(NH4)2Fe(SO4)2·6H2O (space group P21/c); r2SCAN+U+rVV10; effective mass of electrons 1.70 m₀
CrGa2Sb2 (space group Ibam, #72); r2SCAN meta-GGA; calculated VBM–CBM gap 0.0 eV